First-principles data

According to LDA, Y$_5$N$_4$ (space group P-3m1) has a mass per unit volume of 5.78 g/cm3, an energy above the convex hull of competing phases of 21 meV atom⁻¹ and an electronic DOS g(E$_F$) of 0.44 per eV per atom.

According to r²SCAN+rVV10, Ag$_3$BiTe$_4$ (space group C2/m) has a mass per unit volume of 7.96 g/cm3, an energy above the convex hull of competing phases of 42 meV atom⁻¹, an atomisation energy per atom of 2.85 eV per atom and an electronic DOS g(E$_F$) of 0.38 per eV per atom.

At the r²SCAN+U level, Pb$_2$Mn$_2$CrO$_9$ (space group P-1) shows a mass per unit volume of 6.51 g/cm3 and an energy above the convex hull of competing phases of -6 meV atom⁻¹.

At the r²SCAN+rVV10 level, BaGa$_2$As$_2$ (space group P2$_1$/c) shows a mass per unit volume of 5.56 g/cm3, an energy above the convex hull of competing phases of -30 meV atom⁻¹ and an atomisation energy per atom of 3.70 eV per atom. When BaGa2As2 (phase not stated) is measured, the density is 5.53 g/cm³ (200 K, calculated from X-ray cell).

According to PBEsol, CaCuIn2 (space group Cmcm) has a mass per unit volume of 6.43 g/cm3, an energy above the convex hull of competing phases of 17 meV atom⁻¹ and an electronic DOS g(E$_F$) of 0.31 per eV per atom.

At the r2SCAN level, Mg(OH)F (space group Pnma) shows a mass per unit volume of 2.79 g/cm3, an energy above the convex hull of competing phases of -5 meV atom⁻¹ and an atomisation energy per atom of 4.56 eV per atom. When Mg(OH)F (phase not stated) is measured, the density is 2.743 g/cm³ (X-ray density, X-ray cell volume).

At the r2SCAN level, Gd$_2$PtAl$_6$Si$_4$ (space group R-3m) shows a mass per unit volume of 5.11 g/cm3, an energy above the convex hull of competing phases of -16 meV atom⁻¹, an atomisation energy per atom of 4.73 eV per atom and an electronic DOS g(E$_F$) of 0.23 per eV per atom.

At the r2SCAN level, CaOs$_4$Sb$_{12}$ skutterudite shows a mass per unit volume of 9.11 g/cm3, an energy above the convex hull of competing phases of 5 meV atom⁻¹, an atomisation energy per atom of 3.97 eV per atom and an electronic DOS g(E$_F$) of 0.98 per eV per atom.